DFT results

1. BIrNY (P4/nmm), Mössbauer hyperfine parameters of 193Ir: DFT (r2SCAN) quadrupole splitting (Ir) 6.82 mm/s, field gradient Vzz (Ir) 44.2 ×10²¹ V/m², field gradient's asymmetry (Ir) 0.00
2. Ga₄IrPdSr₂ (Amm2), Mössbauer hyperfine parameters of 193Ir: DFT (r2SCAN) quadrupole splitting (Ir) 3.13 mm/s, field gradient Vzz (Ir) 20.1 ×10²¹ V/m², field gradient's asymmetry (Ir) 0.22
3. CaTiIr2Al (I-4m2), 193Ir Mössbauer spectrum: DFT (r2SCAN) quadrupole splitting (Ir) -3.71 mm/s, field gradient Vzz (Ir) -22.3 ×10²¹ V/m², field gradient's asymmetry (Ir) 0.71
4. AuI₆Tl (P1̄), Mössbauer hyperfine parameters of 197Au: r2SCAN+rVV10 quadrupole splitting (Au) 1.04 mm/s, field gradient Vzz (Au) 9.53 ×10²¹ V/m², field gradient's asymmetry (Au) 0.43
5. IrRuSb₆ (C2/m), Mössbauer hyperfine parameters of 193Ir: r2SCAN+rVV10 quadrupole splitting (Ir) 1.02 mm/s, field gradient Vzz (Ir) 6.58 ×10²¹ V/m², field gradient's asymmetry (Ir) 0.19
6. AuBaGa₂ (Cmcm), Mössbauer hyperfine parameters of 197Au: DFT (r2SCAN) quadrupole splitting (Au) 1.64 mm/s, field gradient Vzz (Au) 13.5 ×10²¹ V/m², field gradient's asymmetry (Au) 0.97
7. YIr2O6 (P-31m), 193Ir Mössbauer spectrum: DFT (r2SCAN) quadrupole splitting (Ir) 0.85 mm/s, field gradient Vzz (Ir) 5.53 ×10²¹ V/m², field gradient's asymmetry (Ir) 0.00
8. Al₂Co₂IrMn₂Rh (P4̄m2), Mössbauer hyperfine parameters of 193Ir: DFT (r2SCAN) quadrupole splitting (Ir) 0.11 mm/s, field gradient Vzz (Ir) 0.72 ×10²¹ V/m², field gradient's asymmetry (Ir) 0.00
9. AuBaGa₂Sn (Imm2), Mössbauer hyperfine parameters of 197Au: DFT (r2SCAN) quadrupole splitting (Au) 0.88 mm/s, field gradient Vzz (Au) 7.41 ×10²¹ V/m², field gradient's asymmetry (Au) 0.89
10. Sr8Cu2Au (C2/m), 197Au Mössbauer spectrum: DFT (r2SCAN) quadrupole splitting (Au) -0.21 mm/s, field gradient Vzz (Au) -1.82 ×10²¹ V/m², field gradient's asymmetry (Au) 0.86
11. AuGa₄Rh (Imma), Mössbauer hyperfine parameters of 197Au: DFT (r2SCAN) quadrupole splitting (Au) -1.23 mm/s, field gradient Vzz (Au) -11.6 ×10²¹ V/m², field gradient's asymmetry (Au) 0.06
12. BaAgAuSb2 (P4/nmm), 197Au Mössbauer spectrum: r2SCAN+rVV10 quadrupole splitting (Au) -1.27 mm/s, field gradient Vzz (Au) -12.0 ×10²¹ V/m², field gradient's asymmetry (Au) 0.00
13. BaSrAu (P3m1), 197Au Mössbauer spectrum: r2SCAN+rVV10 quadrupole splitting (Au) 0.23 mm/s, field gradient Vzz (Au) 2.17 ×10²¹ V/m², field gradient's asymmetry (Au) 0.00
14. La5IrSe4 (I4/mmm), 193Ir Mössbauer spectrum: r2SCAN+rVV10 quadrupole splitting (Ir) 6.57 mm/s, field gradient Vzz (Ir) 42.6 ×10²¹ V/m², field gradient's asymmetry (Ir) 0.00
15. Au₂In₅Zr₄ (P2/m), Mössbauer hyperfine parameters of 197Au: DFT (r2SCAN) quadrupole splitting (Au) 1.87 mm/s, field gradient Vzz (Au) 16.5 ×10²¹ V/m², field gradient's asymmetry (Au) 0.65
16. AuCZr₃ (Cmcm), Mössbauer hyperfine parameters of 197Au: DFT (r2SCAN) quadrupole splitting (Au) 3.17 mm/s, field gradient Vzz (Au) 28.0 ×10²¹ V/m², field gradient's asymmetry (Au) 0.64
17. IrPd₃Pt₄ (I4/mmm), Mössbauer hyperfine parameters of 193Ir: DFT (r2SCAN) quadrupole splitting (Ir) -0.23 mm/s, field gradient Vzz (Ir) -1.48 ×10²¹ V/m², field gradient's asymmetry (Ir) 0.00
18. LaIrAl4 (Pmma), 193Ir Mössbauer spectrum: DFT (r2SCAN) quadrupole splitting (Ir) -1.77 mm/s, field gradient Vzz (Ir) -11.5 ×10²¹ V/m², field gradient's asymmetry (Ir) 0.07
19. IrN₄Zr₆ (Cmcm), Mössbauer hyperfine parameters of 193Ir: DFT (r2SCAN) quadrupole splitting (Ir) 5.67 mm/s, field gradient Vzz (Ir) 35.2 ×10²¹ V/m², field gradient's asymmetry (Ir) 0.51
20. Au₄Pt₂Sr (I4/mmm), Mössbauer hyperfine parameters of 197Au: DFT (r2SCAN) quadrupole splitting (Au) 2.75 mm/s, field gradient Vzz (Au) 23.2 ×10²¹ V/m², field gradient's asymmetry (Au) 0.87
21. Pd5AuAl3 (P63/mcm), 197Au Mössbauer spectrum: DFT (r2SCAN) quadrupole splitting (Au) -1.57 mm/s, field gradient Vzz (Au) -14.8 ×10²¹ V/m², field gradient's asymmetry (Au) 0.00
22. CaIrZn₃ (P4/nmm), Mössbauer hyperfine parameters of 193Ir: DFT (r2SCAN) quadrupole splitting (Ir) -2.01 mm/s, field gradient Vzz (Ir) -13.0 ×10²¹ V/m², field gradient's asymmetry (Ir) 0.00
23. CoIrRu (Imm2), Mössbauer hyperfine parameters of 193Ir: DFT (r2SCAN) quadrupole splitting (Ir) -0.93 mm/s, field gradient Vzz (Ir) -6.00 ×10²¹ V/m², field gradient's asymmetry (Ir) 0.25
24. Mg6IrZn (I4/mmm), 193Ir Mössbauer spectrum: DFT (r2SCAN) quadrupole splitting (Ir) -0.97 mm/s, field gradient Vzz (Ir) -6.27 ×10²¹ V/m², field gradient's asymmetry (Ir) 0.00
25. BaAuGe3 (I4mm), 197Au Mössbauer spectrum: DFT (r2SCAN) quadrupole splitting (Au) -0.29 mm/s, field gradient Vzz (Au) -2.75 ×10²¹ V/m², field gradient's asymmetry (Au) 0.00
26. Au₂Mg₃Zn₄ (C2/m), Mössbauer hyperfine parameters of 197Au: DFT (r2SCAN) quadrupole splitting (Au) 1.45 mm/s, field gradient Vzz (Au) 13.7 ×10²¹ V/m², field gradient's asymmetry (Au) 0.12
27. AuRbS₂Se (C2/c), Mössbauer hyperfine parameters of 197Au: r2SCAN+rVV10 quadrupole splitting (Au) -5.81 mm/s, field gradient Vzz (Au) -54.7 ×10²¹ V/m², field gradient's asymmetry (Au) 0.05
28. NaAuGeTe3 (P21/m), 197Au Mössbauer spectrum: r2SCAN+rVV10 quadrupole splitting (Au) 2.86 mm/s, field gradient Vzz (Au) 26.7 ×10²¹ V/m², field gradient's asymmetry (Au) 0.25
29. IrMgNd₄ (F4̄3m), Mössbauer hyperfine parameters of 193Ir: DFT (r2SCAN) quadrupole splitting (Ir) 4.11 mm/s, field gradient Vzz (Ir) 26.6 ×10²¹ V/m², field gradient's asymmetry (Ir) 0.00
30. Al₃Au₂Ba (Cmcm), Mössbauer hyperfine parameters of 197Au: DFT (r2SCAN) quadrupole splitting (Au) -0.67 mm/s, field gradient Vzz (Au) -6.19 ×10²¹ V/m², field gradient's asymmetry (Au) 0.40
31. Ir₂MgTi₂ (P4/mbm), Mössbauer hyperfine parameters of 193Ir: DFT (r2SCAN) quadrupole splitting (Ir) 1.20 mm/s, field gradient Vzz (Ir) 6.80 ×10²¹ V/m², field gradient's asymmetry (Ir) 0.95
32. IrNi₃Rh (P1̄), Mössbauer hyperfine parameters of 193Ir: DFT (r2SCAN) quadrupole splitting (Ir) 0.43 mm/s, field gradient Vzz (Ir) 2.76 ×10²¹ V/m², field gradient's asymmetry (Ir) 0.33